We ran HSE06+D3(BJ) on a neutral Fe-site vacancy (V_{Fe}) (10-fold site) in Fe3GeTe2 (space group P6_3/mmc, no. 194) (36 atoms/cell) and found that its total spin magnetic moment of the cell is 44.98 μB and its maximum local spin moment is 3.146 μB.